{"compound": "tetragonal Ta2CrIr", "space_group": "P4/mmm, no. 123", "system": "under 8 GPa", "method": "MACE-MPA-0 (machine-learned potential)", "volume per atom [Å3/atom]": 15}
{"compound": "trigonal TiSnTaSe6", "space_group": "P3m1, no. 156", "system": "biaxial ε∥ = -2%, (10-10) plane", "method": "r²SCAN+D3(BJ)", "calculated band gap [eV]": 0.0}
{"compound": "hexagonal MgNiP", "space_group": "P63/mmc, no. 194", "method": "SevenNet-l3i5 (machine-learned potential)", "elastic stiffness c44 [GPa]": 19.62, "Voigt-Reuss-Hill Poisson ratio ν_VRH": 0.366, "polycrystalline longitudinal sound velocity [km/s]": 5.577, "polycrystalline transverse sound velocity [km/s]": 2.561, "Debye temperature (elastic) [K]": 348.5}
{"compound": "tetragonal ZrHfGe2Sb2", "space_group": "P4mm, no. 99", "method": "rSCAN", "formation energy [eV per atom]": -0.6}
{"compound": "cubic LiScNiSi", "space_group": "F-43m, no. 216", "method": "DFT (PBEsol)", "remark": "doubtful", "static dielectric constant ε0": 28}
{"compound": "orthorhombic VIr", "method": "DFT (PBEsol)", "DOS within ~0.2 eV of EF [states/eV per atom]": 0.669, "average Fermi velocity [10⁵ m/s]": 2.810}
{"compound": "trigonal CdZn5S4Se2", "space_group": "P3m1, no. 156", "method": "DFT (r2SCAN)", "formation energy [eV per atom]": -0.9}
{"compound": "Hf4Pt3NiGe4", "space_group": "R3m", "method": "DFT (r2SCAN)", "mh* (harmonic average over directions) [m₀]": 0.392}